Simulation summary

We ran r2SCAN, with independent particles on tetragonal ScZn2Ge (space group No. 123) and found that its film's extinction coefficient k at 365 nm is 2.82 and its film's refractive index n at 365 nm is 1.89. When MnP-type MoAs is calculated with r2SCAN, with independent particles, the film's extinction coefficient k at 365 nm is 2.38 and the film's refractive index n at 365 nm is 3.32. We ran r2SCAN, with independent particles on orthorhombic ZrBi (space group No. 63) and found that its film's extinction coefficient k at 365 nm is 2.62 and its film's refractive index n at 365 nm is 3.16. When hexagonal FeGe (space group No. 191) is calculated with r2SCAN, with independent particles, the film's extinction coefficient k at 365 nm is 2.27 and the film's refractive index n at 365 nm is 2.75. We ran r2SCAN, with independent particles on orthorhombic Sc4Pt2In5 (space group No. 55) and found that its film's extinction coefficient k at 365 nm is 2.79 and its film's refractive index n at 365 nm is 2.25. We ran r2SCAN, with independent particles on hexagonal CaGa2 (space group No. 194) and found that its film's extinction coefficient k at 365 nm is 3.33 and its film's refractive index n at 365 nm is 2.04. When tetragonal CaVO2 (space group No. 141) is calculated with r2SCAN+U with the gap of HSE06, with independent particles, the film's extinction coefficient k at 365 nm is 0.00 and the film's refractive index n at 365 nm is 2.20. We ran r2SCAN, with independent particles on ScMoGe (space group P-62m) and found that its film's extinction coefficient k at 365 nm is 2.94 and its film's refractive index n at 365 nm is 2.69. We ran r2SCAN, with independent particles on tetragonal SrZnBi2 (space group No. 139) and found that its film's extinction coefficient k at 365 nm is 2.91 and its film's refractive index n at 365 nm is 2.53. When orthorhombic Ag2SbTe3 (space group No. 71) is calculated with r2SCAN+rVV10, with independent particles, the film's extinction coefficient k at 365 nm is 3.22 and the film's refractive index n at 365 nm is 1.56. We ran r2SCAN, with independent particles on bcc Fe and found that its film's extinction coefficient k at 365 nm is 2.83 and its film's refractive index n at 365 nm is 3.15. When SnTe2 (space group R-3m) is calculated with r2SCAN, with independent particles, the film's extinction coefficient k at 365 nm is 2.76 and the film's refractive index n at 365 nm is 3.29.